[r2SCAN] Nb5MnRu6 (Immm): net magnetic moment = 0.00 μB/atom
[r²SCAN+U] K2USbO6 (Fm-3m): net magnetic moment = 0.00 μB/atom
[r²SCAN+U] ScCrO3 (P213): net magnetic moment = 0.00 μB/atom
[r2SCAN] Nb4FeSi (P4/mcc): net magnetic moment = 0.00 μB/atom
[r2SCAN] Cu3O2 (R-3m): net magnetic moment = 0.19 μB/atom
[r²SCAN+U] CoGa2TeO8 (Cmmm): net magnetic moment = 0.00 μB/atom
[r²SCAN+U+rVV10] TlGeVI6 (P312): net magnetic moment = 0.00 μB/atom
[r2SCAN] Mn2CuAu6 (P42/mnm): net magnetic moment = 0.96 μB/atom
[r2SCAN] Ni2Rh5Ir2 (P-1): net magnetic moment = 0.30 μB/atom
[r2SCAN] Ba2MgRhO6 (Fm-3m): net magnetic moment = 0.00 μB/atom
[r2SCAN] V2Cr4Ga3C3 (C2/c): net magnetic moment = 0.00 μB/atom
[r2SCAN] CsPu(SO4)2 (P-1): net magnetic moment = 0.42 μB/atom
[r2SCAN] Ba3Zn (Pnma): net magnetic moment = 0.07 μB/atom
[r2SCAN] Mo2FeGaN (P4/mmm): net magnetic moment = 0.31 μB/atom
[r²SCAN+U] TlAg2UCl8 (P-1): net magnetic moment = 0.08 μB/atom
[r2SCAN] RbPt(SO4)2 (P-1): net magnetic moment = 0.00 μB/atom
[r²SCAN+U] LiZnCrF6 (P-31c): net magnetic moment = 0.33 μB/atom
[r2SCAN] Y6MgIn (Pm-3): net magnetic moment = 0.00 μB/atom
[r2SCAN] ZrWFe4 (F-43m): net magnetic moment = 1.54 μB/atom
[r2SCAN] Ni2PdCuN (P4/mmm): net magnetic moment = 0.20 μB/atom
[r2SCAN] LaCuPuS4 (P-1): net magnetic moment = 0.71 μB/atom
[r²SCAN+U] AgCd2PuO6 (R3): net magnetic moment = 0.00 μB/atom
[r²SCAN+U] Fe2ZrO5 (Cmcm): net magnetic moment = 0.00 μB/atom
[r²SCAN+rVV10] NaLiReBr6 (P-31c): net magnetic moment = 0.00 μB/atom
[r2SCAN] CoGe13Si17P (P1): net magnetic moment = 0.00 μB/atom
[r2SCAN] Sr4RhH7 (C2/m): net magnetic moment = 0.07 μB/atom
[r2SCAN] Pd14ZnAl (P4/mmm): net magnetic moment = 0.00 μB/atom
[r²SCAN+U] Ba2LuCu3O6 (P4/mmm): net magnetic moment = 0.00 μB/atom
[r²SCAN+U] Rb2TlCo2F7 (Imm2): net magnetic moment = 0.00 μB/atom
[r2SCAN] Na2LiCe3S6 (C2/m): net magnetic moment = 0.25 μB/atom
[r²SCAN+rVV10] Na3GdCl6 (R3): net magnetic moment = 0.70 μB/atom
[r²SCAN+U] CaCrO(PO4) (C2/c): net magnetic moment = 0.00 μB/atom